Calculated properties

Compound & Symmetry & System & Functional & Remark & Result \\
\hline
a-Al2O3 (7.2 OH/nm²) & - & surface O atom (bonded to H and Al, and to Al of the adsorbate; 0.2 Å below the adsorbate-free surface's top heavy atom) beside reacted AlMe3 (split into C2H6Al (on O) and CH3 (on Al)), surface coverage 0.90 nm⁻² & PBEsol ΔSCF on r²SCAN+rVV10 geometries & its lab check passed, but had no case like this; one small patch, and a learned potential made the glass; the surface is metastable, as it has a lower form; other products may be lower & core-level O 1s binding energy (from the vacuum level of the adsorbate-free surface, calibrated to one measured line) 537.86 eV; core-level O 1s binding-energy shift (relative to the substrate's own line) 1.82 eV \\
Ag at the Σ3 symmetric tilt boundary with (112) boundary plane and [1-10] tilt axis in fcc Cu & - & A = 0.63 nm² per solute & DFT-r2SCAN & only its sign was checked against measurements & Rice-Wang change in the work of separation per solute atom (negative if embrittling) (solute at its most stable site on either fracture surface) -0.49 eV; change in the work of separation per area (solute at its most stable site on either fracture surface) -0.13 J/m² \\
pristine rhodium (111) substrate & - & C atom (bonded to H, 2 C and Ru, and to Rh of the surface) of intact adsorbed Ru(EtCp)2, surface coverage 1.01 nm⁻² & PBEsol ΔSCF on r²SCAN+rVV10 geometries & not checked against measurements; partly dissociated, with a bond stretched by over 18% & core-level C 1s binding-energy shift (relative to C bonded to H, 2 C and Ru in gaseous Ru(EtCp)2, 1.43, 1.43 and 2.18 Å from its heavy neighbours, after adding the adsorbate-free surface's work function) -0.08 eV \\
isolated Y atom on unsupported graphene with a divacancy whose rim has 4 C sites occupied by N & - & adsorption geometry, 70-atom sheet under periodic boundary conditions & r²SCAN+rVV10 & - & work function (on the atom's side) 2.71 eV \\
amorphous HfO2 with 6.7 OH per nm² & - & reaction [C4H4N]* + HfCl4 → Cl* + [C4H4N]HfCl3 at a full inhibitor layer of pyrrole (bound by pyrrole + OH* → C4H4N* + H2O; 3.3 per nm²), less one molecule per cell,, 1.19 nm² cell & HSE06-D3(BJ)//r²SCAN+rVV10 & not checked against measurements; one patch of a glass that a learned potential made; the separated products may be too high & reaction energy (from the separated reactants to the separated products) -0.15 eV \\
reactant complex of the gas-phase abstraction Ir(MeCp)(cod) + H → Ir(cyclo[C(CH2)CHCHCHCH])(cod) + H2 & - & doublet; cod: 1,5-cyclooctadiene & ωB97X-D3(BJ) & - & C-H distance (bond that the reaction breaks) 1.10 Å; C-H Mayer bond order (bond that the reaction breaks) 0.96; H-H distance (bond that the reaction forms) 7.73 Å; H-H Mayer bond order (bond that the reaction forms) 0.00 \\
non-crystalline InGaZnO4 & - & O atom (bonded to 2 In, 1 Ga and 1 Zn at 1.84 to 2.41 Å), pristine structure from quench run 3 & DFT-r2SCAN & such values missed their lab check; a learned potential made the glass & quadrupole coupling C_Q of ¹⁷O -3.37 MHz; field-gradient asymmetry η 0.33 \\
Mo(C6H6)2* → Mo(C6H6)* + C6H6* on Mo(110) precovered with 11.4 H atoms/nm² & - & simulation cell of 1.75 nm² in the surface plane & harmonic transition-state theory on optB88-vdW//rev-vdW-DF2 & the same calculation in rev-vdW-DF2 missed its lab check on clean surfaces' barriers; DFT didn't follow the whole path; may be too fast, as any rise to the separated fragments isn't counted & log10 of the forward rate constant in s⁻¹ (200 °C) 1.0; log10 of the forward rate constant in s⁻¹ (300 °C) 2.9; log10 of the forward rate constant in s⁻¹ (400 °C) 4.3 \\
rutile TiO2 & P42/mnm & Ag on Ti's site & DD-RSH-CAM & - & highest stable charge 1 e; lowest stable charge -3 e \\
amorphous Si3N4 surface with 4.3 NH2 nm⁻² and 4.3 NH nm⁻² & - & reaction [C5H7O2]* + HfCp(OMe)3 → OMe* + [C5H7O2]Hf(C5H5)(OMe)2 (HfCp(OMe)3 = (cyclopentadienyl)trimethoxohafnium) at a full inhibitor layer of acetylacetone (enol) (bound by Hacac + NH2* → C5H7O2* + NH3; 3.4 per nm²), less one molecule per cell,, 1.16 nm² surface unit cell, gas-phase pressure of 10 Pa & transition-state theory on ωB97M-V//r²SCAN+rVV10 & not checked against measurements; an unconfirmed saddle; its edge-sharing tetrahedra may be unusually reactive; one patch of a glass that a learned potential made; the slab has a lower form; with estimated vibrations & log10 of the rate constant of the reaction from the adsorbed state in s⁻¹ (250 °C) -12.5 \\
monoclinic HfO2(010) between W(110) electrodes & - & W atom (bonded to 14 W at 2.69 to 3.19 Å; 4.4 Å into the electrode from the electrode's outer plane) in a stack & PBEsol ΔSCF on r²SCAN geometries & atoms' shifts narrowly missed their lab check; one small model of the interface & core-level W 4f7/2 binding energy (from the Fermi level, calibrated to one measured line) 31.09 eV; core-level W 4f binding-energy shift (relative to the mean line inside the electrode) 0.00 eV; initial-state part of the W 4f shift (relative to the mean line inside the electrode) 0.00 eV; final-state (screening) part of the W 4f shift (relative to the mean line inside the electrode) 0.00 eV \\
H/Si(111) (H-capped everywhere but the reacting site) & - & band of the antisymmetric Si-Cl stretch of Cl bonded to Si (one mode per cell) at the reacting site after the step SiH2Cl2(g) → SiHCl2* + H* (at two neighbouring top atoms (bare Si and bare Si)), lateral cell size 1.2 nm² & DFT-PBEsol & not checked against measurements; the product may have lower forms & infrared intensity (per cell, field normal to the surface) 0.0 km/mol \\
gas-phase ion-pair formation e⁻ + MoMe(CO) → MoMe⁻ + CO⁺ + e⁻ & - & - & CCSD(T)//ωB97X-D3(BJ) & not checked against measurements & thermochemical threshold energy at 0 K 14.29 eV \\
gas-phase dissociation Zr(MeCp)2(OMe)⁺ → Zr(MeCp)(OMe) + MeCp⁺ & - & - & ωB97M-V//ωB97X-D3(BJ) & not checked against measurements; a ground state's spin is unsure & dissociation energy at 0 K 7.09 eV \\
EtOH adsorbed on TiN(111), with a full layer of O in the places of the next N, and H on one O in three & - & intact molecule, surface coverage 1.08 nm^-2 & RPA@PBEsol//r²SCAN+rVV10 & not checked against measurements; an idealized termination & adsorption energy (negative if bound) -0.65 eV \\
the reaction Ru(acac)3* → Ru(acac)2* + acac* on Ru(0001) & - & acac: acetylacetonate & harmonic transition-state theory on rev-vdW-DF2 & this method missed its lab check on barriers; DFT didn't follow the whole path & log10 of the backward rate constant in s⁻¹ (300 °C, per site at unit coverages) -5.1; log10 of the reaction probability per collision from the gas (300 °C) 0.0 \\
the reaction Ir(acac)2* → Ir(acac)* + acac* on Ir(211) & - & acac: acetylacetonate & optB88-vdW//rev-vdW-DF2 & this method puts whole depositions too far uphill & reaction energy (each species adsorbed separately) -0.40 eV \\
oxygen vacancy near the a-HfO2/a-InGa3Zn2O8 interface & - & interface 2, depth 1.7 Å into a-InGa3Zn2O8, CN(Ga) = 2, CN(In) = 1, CN(Zn) = 1 & HISS & one site in one model; a nearby site is lower; a lower state of another sort isn't counted; includes a wider rearrangement of the stack; not converged with the cell's size; a lower structure may be missing; the same calculation in HSE06 missed its lab check & effective correlation energy U (charge +1) -1.25 eV \\
TiSi2 & Fddd & Co on Si's site, rich limits set by the pure elements or spontaneous vacancies, ignoring other compounds & RPBE on r²SCAN geometries & not checked against measurements & solution energy (Ti-rich, Co from bulk Co) 0.53 eV; solution energy (Si-rich, Co from bulk Co) 1.31 eV \\
CoCl2(10-14) & - & reaction Co* + 2 Cl* + 2 THF(g) → Co vacancy + CoCl2(THF)2(g) at a top Co atom (originally bonded to 5 Cl), 1.49 nm² cell & HSE06-D3(BJ)//r²SCAN+rVV10 & not checked against measurements & overall reaction energy per atom removed 1.06 eV \\
amorphous In-Zn oxide (In:Zn = 1:5) & - & Zn atom (neighbours O at 1.91, 2.00 and 2.03 Å; nearest metal Zn at 2.79 Å; 2.1 Å from the defect) at an O vacancy (charge +1; the missing O was bonded to 4 Zn; nearest metals Zn at 1.8 Å, Zn at 2.1 Å, Zn at 2.3 Å, Zn at 2.6 Å and Zn at 3.6 Å) & DFT-r2SCAN & not checked against measurements; a learned potential made the glass; it may ionize in a larger cell; the isotropic part lacks core polarization; this form is never the stable one in HSE06 & isotropic ⁶⁷Zn hyperfine coupling 23.4 MHz; principal ⁶⁷Zn hyperfine value (smallest in size) 16.9 MHz; principal ⁶⁷Zn hyperfine value (middle in size) 22.9 MHz; principal ⁶⁷Zn hyperfine value (largest in size) 30.5 MHz \\
interstitial H in amorphous In-Zn oxide (In:Zn = 1:2) & - & 156-atom sample no. 3 & r²SCAN + transition-state theory & a learned potential made the glass; the activation energy is too high, to judge by measurements & log10 of the defect's diffusivity in cm²/s (charge +1, at 100 °C) -20.0; log10 of the defect's diffusivity in cm²/s (charge +1, at 200 °C) -15.9; log10 of the defect's diffusivity in cm²/s (charge +1, at 300 °C) -13.1; log10 of the defect's diffusivity in cm²/s (charge +1, at 400 °C) -11.2 \\
the gas-phase dissociative ionization e⁻ + Si(nPr)(OMe)3 → Si(nPr)(OMe)2 + OCH3⁺ (rearranged) + 2 e⁻ & - & - & r²SCAN-D4//ωB97X-D3(BJ) & not checked against measurements & thermochemical threshold energy at 0 K 12.32 eV \\
a-SiO2 (4.1 OH/nm²) & - & reaction [C2F3O2]* + Ru(EtCp)2 → EtCp* + [C2F3O2]Ru(EtCp) (Ru(EtCp)2 = bis(ethylcyclopentadienyl)ruthenium) at a full inhibitor layer of CF3COOH (bound by CF3COOH + OH* → C2O2F3* + H2O; 3.4 per nm²), less one molecule per cell,, lateral cell area: 1.45 nm² & optB88-vdW//r²SCAN+rVV10 & not checked against measurements; a higher saddle may lie on the way; from a constrained structure, not a true saddle; one patch of a glass that a learned potential made; the slab has a lower form & transition-state energy (relative to the separated reactants) 1.29 eV; activation barrier (from the adsorbed state) 2.43 eV \\